DFT results

DFT-HSE06 gives monoclinic GaAl3As2PSb (space group Pm) (under biaxial strain of -0.5% in the (001) plane) a lowest ω_opt(Γ) (< 0 if imaginary) of 58.78 cm-1.
DFT-r2SCAN gives monoclinic AlTaO4 (aluminium tantalate) (space group C2/m) (constrained to the GaTaO4 lattice) a lowest ω_opt(Γ) (< 0 if imaginary) of 97.63 cm-1, a one-third of the trace of the high-frequency dielectric tensor of 3.647 and a long-wavelength index of refraction (isotropic average) of 1.910.
DFT-PBEsol predicts that tetragonal Rb2CdF4 (space group I4/mmm) (under biaxial strain of +0.8% in the (001) plane) has a lowest ω_opt(Γ) (< 0 if imaginary) of 39.39 cm-1, a one-third of the trace of the high-frequency dielectric tensor of 2.286, a long-wavelength index of refraction (isotropic average) of 1.512 and a refractive index difference ne − no of -0.003.
DFT-r2SCAN predicts that trigonal Al3BN2P2 (space group P3m1) has a lowest ω_opt(Γ) (< 0 if imaginary) of 98.14 cm-1.
DFT-r2SCAN gives half-Heusler HfCoBi (space group F-43m) a lowest ω_opt(Γ) (< 0 if imaginary) of 149.8 cm-1, a directionally averaged lattice thermal conductivity κL at 300 K of 20.98 W/mK and a κl,avg (300 K, no isotope scattering) of 21.09 W/mK.
DFT-PBEsol gives cubic BAs (space group F-43m) (+0.8% uniaxial strain along [110]) a lowest ω_opt(Γ) (< 0 if imaginary) of 682.8 cm-1.
r²SCAN+D3(BJ) predicts that CdI2-type silicon disulfide (at a pressure of 4.5 GPa) has a lowest ω_opt(Γ) (< 0 if imaginary) of 258.9 cm-1, a directionally averaged lattice thermal conductivity κL at 300 K of 34.70 W/mK, a lattice thermal conductivity perpendicular to the c axis at 300 K of 46.98 W/mK, a lattice thermal conductivity in the c direction at 300 K of 10.14 W/mK and a κl,avg (300 K, no isotope scattering) of 35.48 W/mK.
HISS gives Ti2CuAl3 (space group Cmmm) a lowest ω_opt(Γ) (< 0 if imaginary) of 137.9 cm-1.
HSE06+D3 gives orthorhombic LuScTe2BrCl (space group Pmm2) (under biaxial strain of -1.5% in the (001) plane) a lowest ω_opt(Γ) (< 0 if imaginary) of 45.14 cm-1.
DFT-PBEsol gives triclinic K2Sn2TeSe5 (space group P1) (remark: doubtful: it relaxed to a cell whose proportions differ from the given one's by over 8%) a lowest ω_opt(Γ) (< 0 if imaginary) of 34.73 cm-1, a one-third of the trace of the high-frequency dielectric tensor of 7.622 and a long-wavelength index of refraction (isotropic average) of 2.761.
DFT-PBEsol predicts that ZrCu2Cd (space group Fm-3m) has a lowest ω_opt(Γ) (< 0 if imaginary) of 135.6 cm-1.
DFT-r2SCAN predicts that trigonal BaMg2N2 (space group P-3m1) (at a pressure of 12 GPa) has a lowest ω_opt(Γ) (< 0 if imaginary) of 88.61 cm-1, a directionally averaged lattice thermal conductivity κL at 300 K of 11.59 W/mK, a lattice thermal conductivity perpendicular to the c axis at 300 K of 13.73 W/mK, a lattice thermal conductivity in the c direction at 300 K of 7.304 W/mK and a κl,avg (300 K, no isotope scattering) of 11.88 W/mK.
CHGNet 0.3.0 (machine-learned potential) predicts that orthorhombic La2Sc3P4As (space group Imm2) (under biaxial strain of +2.4% in the (010) plane) has a lowest ω_opt(Γ) (< 0 if imaginary) of 45.65 cm-1.
DFT-PBEsol gives orthorhombic CaPtPb2O6 (space group Cmmm) (at a pressure of 2.5 GPa) a lowest ω_opt(Γ) (< 0 if imaginary) of 69.67 cm-1.
DFT-PBEsol gives cubic Na2LiSb (space group F-43m) (remark: doubtful) a lowest ω_opt(Γ) (< 0 if imaginary) of 114.0 cm-1, a one-third of the trace of the high-frequency dielectric tensor of 9.637 and a long-wavelength index of refraction (isotropic average) of 3.104.
DFT-PBEsol gives trigonal HfSi2C3 (space group P3m1) a lowest ω_opt(Γ) (< 0 if imaginary) of -34.94 cm-1.
HSEsol predicts that orthorhombic NbZr2C (space group Cmcm) has a lowest ω_opt(Γ) (< 0 if imaginary) of 82.98 cm-1.
rVV10 gives Sr2GaAl (space group R3m) (remark: doubtful: differences from other cells or methods may come from unequal k-meshes, smearings or other settings) a lowest ω_opt(Γ) (< 0 if imaginary) of 57.98 cm-1.
DFT-PBEsol gives TaTi2SiC4 (space group P3m1) (-2.4% uniaxial strain along [0001]) a lowest ω_opt(Γ) (< 0 if imaginary) of 80.30 cm-1.
MACE-MPA-0+D3(BJ) (machine-learned potential) predicts that monoclinic CuNbO3 (space group C2/m) (under biaxial strain of -2% in the (001) plane) has a lowest ω_opt(Γ) (< 0 if imaginary) of 43.65 cm-1.
PET-OMat-S (machine-learned potential) predicts that orthorhombic Cu2ZnSnS2Te2 (space group Fmm2) (at a pressure of 4 GPa) has a lowest ω_opt(Γ) (< 0 if imaginary) of 45.01 cm-1.
DFT-PBEsol gives HfGe3Zr4N2 (space group Fmmm) a lowest ω_opt(Γ) (< 0 if imaginary) of -136.5 cm-1.
HSE06+D3 gives rhombohedral Si3H12GaN (space group R3m) (remark: doubtful: two programs disagree under rVV10) a lowest ω_opt(Γ) (< 0 if imaginary) of -127.8 cm-1.
MACE-MPA-0 (machine-learned potential) predicts that orthorhombic Li5AgCu4 (space group Cmmm) has a lowest ω_opt(Γ) (< 0 if imaginary) of 62.41 cm-1.